Compound & System & Theory & Remark & O 1s binding energy shift with respect to the corresponding site in the pristine bulk [eV] & O 1s BE shift referenced to the mean over O sites in the pristine host [eV] & O 1s BE shift due to initial-state effects, relative to the same lattice site in the pristine bulk [eV] & Final-state contribution to the O 1s core-level shift relative to the same site in the perfect crystal [eV] \\
\hline
baddeleyite (zirconium oxide) & Be-for-Zr substitution (BeZr), charge -2, atom: O with 3 Zr at 2.06 to 2.15 Å, 2.4 Å from the defect & r2SCAN ΔSCF & such values missed their lab check & -0.99 & -0.77 & -0.95 & -0.04 \\